Calculated properties

* Bi2GeTe4 (#166): Boltzmann equation in r2SCAN+rVV10 ⟨Γ/ω⟩ (phonon BTE, r2SCAN, 300 K) 8.74 %